isolated Pd adatom on single-layer MoSe₂ by r2SCAN+rVV10 (remark: this method missed its lab check on metal adatoms) => adsorption energy from the free atom (negative if bound) -2.479 eV
gaseous Mo(MeCp)(CO)(NO), name: carbonyl(methylcyclopentadienyl)(nitrosyl)molybdenum by binary-encounter-Bethe (BEB) theory on G0W0 levels//ωB97X-D3(BJ) (remark: not checked against measurements) => peak total electron-impact ionization cross section 27.5 Å², electron energy at the peak of the ionization cross section 76 eV
In_4/ML-MoTe₂ (ML = monolayer), most stable cluster geometry obtained, surface reaction not included by DFT-PBEsol (remark: the same calculation in r2SCAN+rVV10 missed its lab check) => binding energy per atom against isolated adatoms (positive if bound) 0.57 eV, energy to detach one atom as an isolated adatom 1.25 eV, binding energy per atom against free atoms (positive if bound) 1.86 eV, energy to split into adsorbed clusters of 2 and 2 atoms 1.55 eV
wurtzite GaN (space group P63mc), Fe on Ga's site next to Zn on Ga's site, charge 0, spin 2, about C1 symmetry, nucleus: Fe with 4 N at 1.87 to 1.95 Å, part of the defect and with the most spin by DD-PBE0 on HSE06 geometries => net spin on the atom (in its Voronoi cell) 3.700 electrons
gas-phase dissociative ionization e⁻ + 4-MeOC6H4NH2 → C6H6NO (SMILES Nc1ccc([O])cc1) + CH3⁺ + 2 e⁻, parent molecule: 4-methoxyaniline by CCSD(T)//ωB97X-D3(BJ) => thermochemical threshold energy at 0 K 12.26 eV
the transition state of the gas-phase protolysis Rh(MeCp)(chd) + HI → Rh(chd)I + MeCpH, singlet path; MeCpH: 1-methylcyclopentadiene, chd: 1,3-cyclohexadiene by ωB97X-D3(BJ) => Rh-C distance (breaking bond) 2.22 Å, Rh-C Mayer bond order (breaking bond) 1.75, H-I distance (breaking bond) 2.09 Å, H-I Mayer bond order (breaking bond) 0.46, Rh-I distance (forming bond) 3.85 Å, Rh-I Mayer bond order (forming bond) 0.06
near-interface Si dangling bond with three Si back-bonds at Si₂N₂O/Si(001), 1.0 Å into the Si from interface 2, total charge 0, reaction: Si• + H2O → Si-OH + H by r2SCAN+rVV10 (remark: one path at one site in one model; the bonds that change differ from those named; the released atom ends up bonded, not free; not checked against measurements) => energy of the transition state relative to the neutral dangling bond alone and H2O in the gas 0.90 eV, energy of the final state relative to the neutral dangling bond alone and H2O in the gas -0.32 eV
aqueous cleavage of the Si-Si bond of SiF3-SiH2BH3⁻ (a cluster model of boron-doped silicon) by F⁻, plus 3 explicit H2O, etchant conc. 1 M, proceeding associatively on a path other than the lowest found by LC-ωPBE-D3(BJ)/SMD//B3LYP-D4 (remark: this method missed its lab check; rough, as a constrained structure stands in for a saddle; continuum solvation is poor at so high a charge) => Gibbs energy barrier at 25 °C (largest rise from the reactants or any minimum reached first) 144.2 kJ/mol
InGaZnO₄ in the amorphous state, one Ne atom, deepest energy well in a single cell, centered 2.09 Å from the closest atom of the undisturbed matrix, with a closest contact of 2.42 Å between Ne and O by r2SCAN on r2SCAN+rVV10 geometries (remark: not checked against measurements; a learned potential made the glass) => solution energy (from the free gas, negative if bound) 0.62 eV
a single Ni adatom on bare CoSi2(111), ending in a Si-Co-Si trilayer by r2SCAN+rVV10 => distance to the nearest Si atom (at its lowest site) 2.21 Å, height above the clean surface's outermost atom (at its lowest site) 0.61 Å, Bader charge (at its lowest site) -0.29 e, magnitude of its Hirshfeld spin moment (at its lowest site) 0.00 μB
(Mg, Ti) co-doped layered hexagonal AlN with 16.7% Mg and 16.7% Ti on the cation sites, layers held flat, lattice-matched in plane to wurtzite (0001), biaxially strained by -1%, one SQS supercell (Al₃₂Mg₈Ti₈N₄₈) by DFT-PBEsol (remark: not checked against measurements) => lattice constant a 3.161 Å, lattice constant c 4.444 Å
Co(tmeda)Cl₂ + OH → Co(CH₃N(CH₃)CH₂CHN(CH₃)CH₃)Cl₂ + H₂O in the gas phase, tmeda: tetramethylethylenediamine by ωB97M-V//ωB97X-D3(BJ) (remark: this method missed its lab check on transition metals' reaction enthalpies; spin-contaminated) => reaction enthalpy at 298 K -93.5 kJ/mol, Gibbs energy of reaction at 100 °C and 1 bar -102.0 kJ/mol, Gibbs energy of reaction at 200 °C and 1 bar -104.0 kJ/mol, Gibbs energy of reaction at 300 °C and 1 bar -105.9 kJ/mol, Gibbs energy of reaction at 400 °C and 1 bar -107.7 kJ/mol
(1̄11)-oriented β-ZrF₄ surface, reaction Zr* + 4 F* + 4 CH3OH(g) → Zr vacancy + Zr(OCH3)4(g) + 4 HF(g) at a top Zr atom (originally bonded to 6 F), cell area 1.80 nm² by r2SCAN+rVV10 (remark: this method missed its lab check on which materials etch) => overall reaction energy per atom removed 4.68 eV
amorphous In-Ga-Zn oxide (In:Ga:Zn = 5:1:6), H atom (of a hydroxyl; nearest O at 1.020 and 1.52 Å; its O has Zn at 2.05 Å (which has 4 O), In at 2.18 Å (6 O), In at 2.22 Å (5 O)) at interstitial H (charge +1; as a hydroxyl; nearest metals Zn at 2.2 Å, In at 2.5 Å, Zn at 2.5 Å, In at 2.5 Å and In at 2.6 Å) by DFT-r2SCAN (remark: such values missed their lab check, which had only other elements; a learned potential made the glass) => quadrupole coupling C_Q of ²H 0.142 MHz, field-gradient asymmetry η 0.07
monoclinic (P21/c) Hf0.25Zr0.75O2 with Ba on 3.12% of the cation sites and compensating vacancies on 1.56% of the O sites, stress-free, one quasi-random Zr24Hf7BaO63 cell by r2SCAN+rVV10 => monoclinic angle 98.9 degrees, volume per cation site 35.06 Å³
hydroxylated hexagonal La₂O₃(0001) at a coverage of 10.0 OH per nm², band of the bend of OH bonded to Hf and two La (the 4th highest in wavenumber of 4 such; one mode per cell) at the reacting site before the step O-HfCl3* + H2O → O-HfCl2(OH)* + HCl (earlier: HfCl4 binds at O-H and loses Cl as HCl), simulation cell of 1.2 nm² by rev-vdW-DF2 (remark: such values missed their lab check in r2SCAN+rVV10; one of several forms of this termination; less sure, as it couples to atoms that were held) => harmonic wavenumber 558 cm-1
zinc-blende InP (space group F4̄3m, #216), Cr on the In site, lowest formation energy configuration for each q by DD-r2SCAN => lowest principal value of the elastic dipole (positive if it expands the crystal) (charge 0) -7.1 eV, middle principal value of the elastic dipole (positive if it expands the crystal) (charge 0) -6.6 eV, highest principal value of the elastic dipole (positive if it expands the crystal) (charge 0) -1.3 eV
perfect-lattice fcc Cu, smallest cell, too small to slip, elongated along the normal to (335) at 0 K without lateral cell relaxation or shear, tensile stress counted positive by DFT-PBEsol => normal stress (at 0% strain) 0.1 GPa, normal stress (at 3% strain) 7.1 GPa, normal stress (at 6% strain) 12.5 GPa, normal stress (at 9% strain) 16.8 GPa, normal stress (at 12% strain) 20.0 GPa, normal stress (at 15% strain) 22.3 GPa
SrZrO₃ (perovskite, 8 f.u. cell, 4 Hf in place of Zr), one SQS supercell relaxed to zero stress, P1̄ symmetry, apc ≤ bpc ≤ cpc, monodomain, fixed-strain response at T = 0 K by DFT (LDA) (remark: not checked against measurements) => permittivity between fields of ±1 MV/cm (along a) 32.1, polarization induced by 1 MV/cm (along a) 2.76 μC/cm², energy density stored at 1 MV/cm (along a) 1.38 J/cm³
F₂ on the fully Si–Cl terminated Si(111) surface, associative (non-dissociative) adsorption at 0.87 nm⁻² by RPBE-D3//r2SCAN+rVV10 (remark: not checked against measurements; at best metastable, as a reacted form is lower in r2SCAN+rVV10) => adsorption energy (negative if bound) -0.05 eV
HCO on Rh(111) with 9.9 preadsorbed F atoms per nm², A = 1.01 nm² by RPBE//rev-vdW-DF2 (remark: the same calculation in rev-vdW-DF2 missed its lab check on clean surfaces) => formation energy (against CH4(g), H2O(g) and H2(g)) 2.37 eV
SiC (space group F-43m), Be on Si's site at the C core of the Lomer edge dislocation, Burgers vector 1/2⟨110⟩, line along ⟨110⟩, glide plane (001), core structure: 5/7 ring, one defect per 12.3 Å of line by DFT-r2SCAN (remark: the crystal between the cell's cores is strongly sheared) => distance from Be to its nearest atom (at the core, charge 0) 1.68 Å, Löwdin charge of Be (at the core, charge 0) 1.51 e, distance of its best site from the core's centre (charge 0) 2.1 Å, excess Voronoi volume of its best site in the clean core (charge 0) -6.4 %
dicobalt hexacarbonyl tert-butylacetylene adsorbed on hydroxylated β-Ga2O3(010), with 5.8 terminal OH and 5.8 bridging OH per nm², coverage 0.73 per nm², intact by HSE06-D3//r2SCAN+rVV10 (remark: not checked against measurements) => adsorption energy (negative if bound) -0.92 eV
fluorinated MgO(111), with 13.1 bridging F per nm², after adsorbing 1.1 HF per nm², 0.92 nm² cell by r2SCAN+rVV10 (remark: from a provisional projection) => mean F-H ICOHP (added F bonded to 1 H) -9.52 eV, mean F-H bond order ICOBI (added F bonded to 1 H) 0.69